CaTi2O5 (Cmcm) was studied in r²SCAN, where its mean Ca Bader volume equals 12.7 Å³, its mean Ti Bader volume equals 8.0 Å³ and its mean O Bader volume equals 17.6 Å³.

ZrIn2 (Pnma) was studied in r²SCAN, where its real part of the relative permittivity at 633 nm equals 4.9 and its ε_2 at 633 nm equals 21.

Within r²SCAN, Y4Pt3Au (Pmm2) is found to have a C11 of 126 GPa, a C12 of 89.2 GPa, a C13 of 73.7 GPa, a C22 of 146 GPa, a C23 of 98.7 GPa and a C33 of 161 GPa.

Within HSE, Fr3EuF6 (R-3m) is found to have a calculated lowest direct bandgap of 5.11 eV.